DFT results

hexagonal La2O3, vacancy on the O sublattice adjacent to substitutional Al on the La site, charge +1, spin 1/2, on the O site with 6 La at a mean 2.73 Å, about Cs symmetry, nucleus: La with 7 O at 2.38 to 2.70 Å, 6.15 Å from the atom with the most spin by HSE (remark: the isotropic part lacks core polarization) → lanthanum-139 principal hyperfine constant closest to zero 14.3 MHz, principal ¹³⁹La hyperfine coupling of second-largest magnitude 14.4 MHz, principal ¹³⁹La hyperfine coupling of largest magnitude 15.1 MHz